Q: What does MACE-MPA-0 (machine-learned potential) give for ordered Mg0.2Cd0.6Hg0.2O in Cm, no. 8?
A: The shear modulus (Hill average) is 37.02 GPa, the Young's modulus (Hill average) is 100.4 GPa, the highest zone-centre vibration of the computed cell is 396.0 cm⁻¹, the Poisson's ratio (Hill average) is 0.356, the longitudinal speed of sound in a polycrystal is 4.527 km/s and the transverse speed of sound in a polycrystal is 2.143 km/s.

Task: estimate the SevenNet-l3i5 (machine-learned potential) result for MgHgZn6SeSTe6 in Cm.
Answer: shear modulus (Hill average) 17.85 GPa, Young's modulus (Hill average) 47.27 GPa, highest zone-centre vibration of the computed cell 295.9 cm⁻¹, energy of mixing from Mg2Zn6SeSTe6 and Hg2Zn6SeSTe6 in the Cm structure -0.108 meV/atom, Poisson's ratio (Hill average) 0.324 and longitudinal speed of sound in a polycrystal 3.579 km/s